- Si0.5Ge0.5(100)-(2×1), with one Cl on each dimer atom, etch step (*Ge)2SiCl2 + Cl(g) → (*Ge)SiCl3 + *Ge• (Cl• breaking the Si-Ge back bond, from the Si side; once the site has reacted with 1 Cl2), at a site where one Si atom starts bonded to Cl at 2.03, Cl at 2.09, Ge at 2.37, Ge at 2.43 Å, 1.22 nm² cell: r2SCAN+rVV10 (remark: includes the strain of a crowded layer; one random arrangement of the alloy; the saddle covers only a later part of the step; the saddle may be that of another motion; without the halogen atom's spin-orbit coupling) ΔZPE of the transition state relative to the separated reactants 0.00 eV